According to PBE, LuScTa2O8 in C2 (-2% (001) biaxial strain) has a volume of 11 Å³/atom.